{"compound": "bare AlN(10-10)", "system": "ordered monolayer of the carboxylic acid C7H6O2 (R-COOH → RCOO* + H*, R = phenyl, H* on a surface anion), 4.32 molecules per nm², 2 per cell", "method": "r²SCAN+rVV10 on rev-vdW-DF2 geometries", "remark": "this kind of calculation missed its lab check; such changes were mostly too negative", "coating-induced vacuum level shift without band bending [eV]": -1.28}
{"compound": "bare (101)-oriented anatase TiO2 substrate", "system": "ordered monolayer of the carboxylic acid C12H25NO2 (R-COOH → RCOO* + H*, R = 11-aminoundecyl, H* on a surface anion), coverage 5.17 molecules nm⁻², 2 per surface cell", "method": "BEEF-vdW on rev-vdW-DF2 geometries", "remark": "this kind of calculation missed its lab check; such changes were mostly too negative", "coating-induced vacuum level shift without band bending [eV]": -0.34}